Computed values

## TaNbN (space group P3m1), (11-20) surface, 6.2 Å film
DFT-PBEsol results
average DOS within approximately ±0.2 eV of the Fermi level: 0.726 states/eV per atom

## CoFe (space group No. 166), (11-20) surface plane, 5.0 Å film
DFT-PBEsol results
remark: doubtful
average DOS within approximately ±0.2 eV of the Fermi level: 1.130 states/eV per atom
spin polarization ratio near the Fermi energy: -66.24 %

## TaReSi4 (space group C2/m), (100) surface, 11.9 Å film
DFT-PBE results
average DOS within approximately ±0.2 eV of the Fermi level: 0.436 states/eV per atom

## CrCo, (110) film, about 9 Å thick ({100} on the underlying cubic axes)
DFT-PBE results
average DOS within approximately ±0.2 eV of the Fermi level: 1.286 states/eV per atom

## In2Sn, (001) surface slab, about 7 Å thick ({110} on the underlying tetragonal axes)
DFT-PBEsol results
average DOS within approximately ±0.2 eV of the Fermi level: 0.479 states/eV per atom

## rock-salt ZrN (space group No. 225), (001) surface plane, 6.8 Å film
DFT-PBEsol results
average DOS within approximately ±0.2 eV of the Fermi level: 0.324 states/eV per atom

## TiVSi4 (space group No. 11), (010) surface plane, 3.6 Å film
DFT-PBE results
average DOS within approximately ±0.2 eV of the Fermi level: 0.559 states/eV per atom

## CoNiSbI (space group No. 156), (11-20) surface plane, 3.9 Å film
DFT-PBE results
average DOS within approximately ±0.2 eV of the Fermi level: 0.994 states/eV per atom

## delta-WN (space group P-6m2), (11-20) surface, 11.4 Å film
DFT (LDA) results
average DOS within approximately ±0.2 eV of the Fermi level: 0.521 states/eV per atom

## IrTe2, (100) film, about 10 Å thick, with Se for the outermost Te
DFT-PBE results
average DOS within approximately ±0.2 eV of the Fermi level: 0.683 states/eV per atom

## LaAu (space group Cmcm)
DFT-PBE results
average DOS within approximately ±0.2 eV of the Fermi level: 0.712 states/eV per atom
average vF: 4.403 10⁵ m/s

## Nb, (311) surface plane, 5.5 Å film
LDA (VWN) results
average DOS within approximately ±0.2 eV of the Fermi level: 1.452 states/eV per atom